a doped Ga2AsP layer (d = 2 µm, N = 1·10¹⁵ cm⁻³) was studied in VASP (mBJ) (remark: an upper limit), where its log10 of the tunnelling current at breakdown equals -20 A/cm². V_P in Ca3InP3 (Pnma) was studied in the study of a defect in HSE06 (on r2SCAN's structures), where its distance of the anion vacancy's deepest level from a band edge, by HSE06 equals 0.19 eV. Experiment gives GaP (F-43m) a formation enthalpy of -24.4 kcal/mol (sphalerite, 298 K, dissociation pressure). Within r2SCAN+rVV10, zinc-blende GaP (F-43m) is found to have an energy of formation of -0.5 eV per atom. Within hybrid DFT (HSE06), BaLu2Te4 (Pnma) is found to have a calculated least direct gap of 1.33 eV. Within DFT (PBE), LaAu (Pnma) is found to have a density of 9.98 g/cm³, an energy above competing phases of -67 meV/atom, a cohesive energy of 4.47 eV/atom and a states at Fermi level of 0.81 per eV per atom. Within r2SCAN+rVV10, PdTl2 (I4/mcm) is found to have a density of 12.98 g/cm³, an energy above competing phases of -5 meV/atom, a cohesive energy of 3.23 eV/atom and a states at Fermi level of 0.40 per eV per atom. a crystal of SnSe grown at anion share 1 and a temperature of 200 °C, with sodium doping of 10^18.64 per cm³ was studied in our DFT code (r2SCAN), where its log10 of the holes per cm³ equals 18.93, its acceptor level equals 0.00104 eV and its supersaturation equals -0.162 eV. a four-coordinate vacancy in HfO2 at a relative chemical potential Δμ(O) of −4 eV was studied in VASP (HSE06 single points, Freysoldt), where its relaxation energy of the first electron equals 1.39 eV, its optical depth of the first electron equals 3.81 eV and its binding energy equals 0.000 eV.